Crystal	Symmetry	Case	Functional	Direction-averaged lattice thermal conductivity at room temperature from the phonon BTE with a machine-learning interatomic potential [W m⁻¹ K⁻¹]	MLIP-BTE lattice thermal conductivity κL in the best-conducting direction at room temperature [W m⁻¹ K⁻¹]	Lowest directional lattice thermal conductivity at room temperature from the Boltzmann transport equation with a machine-learning interatomic potential [W m⁻¹ K⁻¹]	max/min LTC anisotropy at room temperature (MLIP-BTE)	Direction-averaged LTC in the isotopically pure limit at room temperature (MLP-based phonon BTE) [W m⁻¹ K⁻¹]	Mean frequency-normalised phonon linewidth at room temperature from MLIP-based Boltzmann transport [%]
AlBe₂CuSe₄	I4̄2m, No. 121	temperature: 300, grain: 20	Boltzmann equation in PET-MAD, on a structure that the potential relaxed and DFT didn't	12.27	12.64	11.52	1.10	12.68	0.98